First-principles data

A sheet of SnPtS4 (+1% biaxial strain in its plane) was studied in TPSS, where its electron affinity χ equals 4.86 eV. A two-dimensional crystal of In5GaTe6 was studied in DFT-PBEsol, where its electron affinity χ equals 3.86 eV. Within rSCAN, a two-dimensional crystal of GeSb2Te4 (uniaxial strain of +2% parallel to the shortest primitive vector) (remark: doubtful) is found to have an electron affinity χ of 4.41 eV. A two-dimensional crystal of CrPCl was studied in HSEsol (remark: doubtful), where its electron affinity χ equals 5.32 eV. Within DFT (LDA), a two-dimensional crystal of SnGeSe2 is found to have an electron affinity χ of 4.26 eV. Within DFT-PBE, a sheet of SnI2 is found to have an electron affinity χ of 3.74 eV. Within DFT-PBE, a two-dimensional crystal of HfZrS4 (biaxial strain ε∥ = +1.5%) is found to have an electron affinity χ of 5.17 eV. Within r2SCAN+D3(BJ), a two-dimensional crystal of Cd2ZnCl6 is found to have an electron affinity χ of 3.08 eV.